Simulation summary

When Al₂TeS₂ [I4₁md] is calculated with DFT-HSE06, the theoretical smallest direct gap is 3.68 eV.
When Mo₂V₃B₆ [Cmmm] (nonmagnetic calculation) is calculated with DFT-r2SCAN, the ΔHf is -0.75 eV per atom.
When the (112) surface of Zn2Fe2OTe3 [P-4m2] is calculated with DFT-r2SCAN, the specific surface energy is 0.10 J/m².
When Fe₃MnBi₄O₁₂ [P1] is calculated with G₀W₀@HSE06, the spin splitting of the conduction band edge (HSE06+G0W0) is 0.47 eV, the Eg (G0W0/HSE06) is 3.02 eV and the valence band edge spin splitting (HSE06+G0W0) is 0.45 eV.
We ran DFT-r2SCAN on a FeMnSi₂(102̄) slab [P2₁] and found that its workfunction is 4.46 eV.
Measurements on NbAs2 (C2/m) find a density of 7.41 g/cm³ (monoclinic). When NbAs₂ [C2/m] is calculated with DFT-r2SCAN, the density is 7.38 g/cc, the decomposition energy ΔEd (compound minus competing phases) is -80 meV atom⁻¹, the E_coh is 4.67 eV per atom and the density of states at the Fermi level is 0.07 per eV per atom.
We ran DFT-r2SCAN on AlNiDy₄ [F4̄3m] and found that its density is 8.31 g/cc, its decomposition energy ΔEd (compound minus competing phases) is -17 meV atom⁻¹ and its density of states at the Fermi level is 0.92 per eV per atom.
We ran DFT-r2SCAN on the (210) surface of BaSO4 [Pnma] and found that its specific surface energy is 0.40 J/m².
We ran r²SCAN+rVV10 on Sn₂CdBeP₄ [I4̄] and found that its density is 4.49 g/cc, its decomposition energy ΔEd (compound minus competing phases) is 24 meV atom⁻¹ and its E_coh is 3.50 eV per atom.
When Y2NICl2 [C2/m] is calculated with r²SCAN+rVV10, the density is 3.95 g/cc, the decomposition energy ΔEd (compound minus competing phases) is 41 meV atom⁻¹ and the E_coh is 5.16 eV per atom.
When Mn₃VP₄ [Pm] is calculated with DFT-r2SCAN, the K0 is 48 GPa.
We ran DFT-r2SCAN on Cr₂V₂C₃ [Cmcm] (remark: the magnetic order is undecided) and found that its maximum local moment m_max is 1.70 μ_B.